DFT results

Al2Se5 (C2/m) (-3% uniaxial strain along [010]) was studied in DD-r2SCANH (remark: doubtful: the step to a band edge, which was taken from another method's bands, may not hold here), where its computed VBM–CBM gap equals 2.44 eV.
Within HSE06, RhV (Cmmm, no. 65) (+4.5% (100) biaxial strain) (remark: without LO-TO splitting) is found to have an ω$_{max}$(Γ) of 342 cm⁻¹.
CoIrV (P6$_3$/mmc, no. 194) was studied in LDA, where its electronic density of states near the Fermi level (within about 0.2 eV) equals 0.737 states/eV per atom.
Within r2SCAN, PtLaP (I4$_1$md, no. 109) is found to have a density of 9.519 g/cc, an average distance from each atom to its closest neighbor of 2.663 Å, a unit-cell parameter a of 4.180 Å, a c-axis length of 14.57 Å and an average Pt-site bond length (3 nearest neighbors) of 2.421 Å.
In$_2$GaZnAu$_4$Sr$_2$ (C222, no. 21) was studied in MACE-MPA-0 (machine-learned potential), where its isotropic shear modulus μ (Hill approximation) equals 13.57 GPa, its modulus of elasticity (Hill average) equals 37.54 GPa, its Poisson's ratio ν$_H$ in the Hill approximation equals 0.383, its v$_L$ (polycrystal) equals 2.787 km/s, its v$_t$ (polycrystal) equals 1.214 km/s and its Debye temperature Θ$_D$ from the average sound velocity equals 141.6 K.
ordered CdS$_{0.25}$Se$_{0.75}$ (Pmn2$_1$, no. 31) (at a pressure of 3 GPa) was studied in HSE06, where its unit-cell parameter a equals 8.457 Å, its lattice constant b equals 7.324 Å, its c-axis length equals 6.894 Å, its density equals 5.589 g/cc, its average distance from each atom to its closest neighbor equals 2.549 Å and its d$_{min}$(Cd–first shell) equals 2.510 Å.
SiC (P4$_2$/mnm, no. 136) (-0.8% (001) biaxial strain) was studied in MACE-MPA-0 (machine-learned potential), where its total energy per atom referenced to zero strain equals 1.993 meV per atom and its average of the two in-plane principal stresses (tension taken as positive) equals -3.647 GPa.
ordered BaZr$_{0.5}$Ti$_{0.5}$O$_3$ (Fm$\bar{3}$m, no. 225) (-1.5% [111] uniaxial strain) was studied in r2SCAN, where its total energy per atom referenced to zero strain equals 2.636 meV per atom and its uniaxial stress (tension positive) equals -4.118 GPa.